DFT results

crystal & system & method & remark & result \\
\hline
amorphous HfO2 with 6.7 OH per nm² & GaCl3 adsorbed, 1.19 nm² cell & transition-state theory on rev-vdW-DF2//r2SCAN+rVV10 & not checked against measurements; includes a surface proton's move; one patch of a glass that a learned potential made & activation energy for molecular desorption from the Arrhenius equation at 250 °C 1.96 eV; common logarithm of k$_{des}$ in s⁻¹ for the molecularly adsorbed species leaving intact at 150 °C -6.0; common logarithm of k$_{des}$ in s⁻¹ for the molecularly adsorbed species leaving intact at 250 °C -1.5; common logarithm of k$_{des}$ in s⁻¹ for the molecularly adsorbed species leaving intact at 350 °C 1.5; common logarithm of k$_{des}$ in s⁻¹ for the molecularly adsorbed species leaving intact at 450 °C 3.6 \\
clean W(110) & triethylaluminium adsorbed on a full inhibitor layer of butanethiol (bound by BuSH → C4H9S* + ½ H2; 6.1 per nm²), less one molecule per cell,, A = 1.48 nm² per cell & transition-state theory on optB88-vdW//r2SCAN+rVV10 & not checked against measurements; its electronic state is in doubt; the reference layer relaxed to a lower form; with estimated vibrations & activation energy for molecular desorption from the Arrhenius equation at 250 °C 0.63 eV; common logarithm of k$_{des}$ in s⁻¹ for the molecularly adsorbed species leaving intact at 150 °C 10.0; common logarithm of k$_{des}$ in s⁻¹ for the molecularly adsorbed species leaving intact at 250 °C 11.5; common logarithm of k$_{des}$ in s⁻¹ for the molecularly adsorbed species leaving intact at 350 °C 12.4 \\
pristine (100) surface of TiN & bis(ethylcyclopentadienyl)ruthenium adsorbed on a full inhibitor layer of diethyl disulfide (bound by Et2S2 → 2 C2H5S*; 2.8 per nm²), A = 1.78 nm² per cell & transition-state theory on optB88-vdW//r2SCAN+rVV10 & not checked against measurements; its electronic state is in doubt; with estimated vibrations & activation energy for molecular desorption from the Arrhenius equation at 250 °C 0.72 eV; common logarithm of k$_{des}$ in s⁻¹ for the molecularly adsorbed species leaving intact at 150 °C 9.7; common logarithm of k$_{des}$ in s⁻¹ for the molecularly adsorbed species leaving intact at 250 °C 11.3; common logarithm of k$_{des}$ in s⁻¹ for the molecularly adsorbed species leaving intact at 350 °C 12.4 \\
amorphous SiO2 with 4.1 OH per nm² & HfCl4 adsorbed on a full inhibitor layer of phenylphosphonic acid (bound by PhPO3H2 + OH* → PC6H6O3* + H2O; 3.4 per nm²), less one molecule per cell,, 1.45 nm² cell & transition-state theory on optB88-vdW//r2SCAN+rVV10 & not checked against measurements; one patch of a glass that a learned potential made; the slab has a lower form; with estimated vibrations & activation energy for molecular desorption from the Arrhenius equation at 250 °C 1.96 eV; common logarithm of k$_{des}$ in s⁻¹ for the molecularly adsorbed species leaving intact at 150 °C -5.4; common logarithm of k$_{des}$ in s⁻¹ for the molecularly adsorbed species leaving intact at 250 °C -0.9; common logarithm of k$_{des}$ in s⁻¹ for the molecularly adsorbed species leaving intact at 350 °C 2.1 \\
clean Ru(0001) & bis(cyclopentadienyl)cobalt adsorbed on a full inhibitor layer of aniline (bound by aniline → C6H6N* + ½ H2; 1.9 per nm²), less one molecule per cell,, A = 1.57 nm² per cell & transition-state theory on r2SCAN+rVV10 & not checked against measurements; with estimated vibrations & activation energy for molecular desorption from the Arrhenius equation at 250 °C 1.61 eV; log10 A (s⁻¹), molecular desorption, 250 °C 17.8; common logarithm of k$_{des}$ in s⁻¹ for the molecularly adsorbed species leaving intact at 150 °C -1.3; common logarithm of k$_{des}$ in s⁻¹ for the molecularly adsorbed species leaving intact at 250 °C 2.4; common logarithm of k$_{des}$ in s⁻¹ for the molecularly adsorbed species leaving intact at 350 °C 4.8 \\